DFT (PBEsol) predicts that the (100) surface of InGa2P2Sb (space group I-4m2) (8.2 Å film) has a calculated minimum direct energy gap of 0.616 eV.